Computed values

MoNbO4, nanosheet by PBEsol -> workfunction 7.4 eV
Mo2VS6, nanosheet by PBE -> workfunction 5.6 eV